Fe₅Sb₄ (I4/m) by PET-OMat-S (machine-learned potential) → lowest zone-centre optic mode frequency (negative when imaginary) 73.64 cm-1